First-principles data

Task: estimate the PBE+D3(BJ) result for ordered Ge0.75Si0.25O2 (No. 65).
Answer: calculated direct band gap 2.272 eV

Q: What does MACE-MPA-0 (machine-learned potential) give for InAlGa2As2Bi2 (Pm)?
A: The lowest optical phonon frequency at Γ (imaginary shown as negative) is 33.94 cm-1.